Compound, Symmetry, Theory, Formation energy [eV per atom]
Hf₂CuPd, "Fm-3m, no. 225", HSE06, -0.34
Co2Si3, P-3m1, r2SCAN, -0.39
CsSnH, Ama2, r2SCAN, -0.27
CdZnSSe, "R3m, no. 160", r2SCAN+SOC, -0.82
Ca6Ni2PdIn3, Cmmm, PBEsol, -0.30
Cu₃TaS₃Se, "R3m, no. 160", PET-MAD-S 1.6 (machine-learned potential), -0.72
Si₃O₄, "P2₁/c, no. 14", r2SCAN+rVV10, -2.20
BaSrCa₂S₈, "P2, no. 3", PBEsol, -1.41